DFT results

According to PBEsol, Ag2BeGeS4 (I-42m) (with the lattice vectors of BeAg2SnS4) has a calculated band gap of 0.5 eV.
According to AM05, Zn4Sr (I4/mmm) has a calculated band gap of 0.0 eV.
According to HSEsol, NbCa2O3 (C2/m) (remark: doubtful: a missing or small moment may come from starting with too little spin, or none) has a calculated band gap of 0.0 eV.
At the AM05 level, AlInSrTe2Se2 (Pnc2) shows a calculated band gap of 1.0 eV.
At the HISS level, IrRu (P-6m2) shows a calculated band gap of 0.0 eV.
According to HSEsol, arsenopyrite-type FeAsTe has a calculated band gap of 1.6 eV.
According to HSEsol, NiWTa2 (P4/mmm) has a calculated band gap of 0.0 eV.
According to r2SCAN, InBaGeH (P3m1) has a calculated band gap of 0.6 eV.
At the MS2 level, Pt2Hf2Se7Te (P3m1) (2 GPa) shows a calculated band gap of 0.0 eV.
At the evGW0@r2SCAN level, KB3S5 (P1) (+1.2% [010] uniaxial strain) shows a calculated band gap of 4.7 eV.
According to HSE06, AgInGa4Te3SSe4 (Cm) has a calculated band gap of 1.4 eV.
According to rMS-RPBEl, ordered W0.75Mo0.25 (Ama2) has a calculated band gap of 0.0 eV.